{"formula": "hydroxylated α-Al2O3(0001), with 5.1 terminal OH and 5.1 bridging OH per nm²", "case": "etch step *Al + *OH + HCl(g) → *Al-Cl + H2O(g) (HCl turning OH into H2O), 1.37 nm² cell", "xc": "r2SCAN+rVV10", "remark": "the saddle covers only a later part of the step", "Al-Cl distance at the transition state (a bond that the reaction forms) [Å]": 3.06, "O-H distance at the transition state (a bond that the reaction forms) [Å]": 1.04, "scissile Cl–H bond length in the transition structure [Å]": 1.83, "scissile O–Al bond length in the transition structure [Å]": 1.85}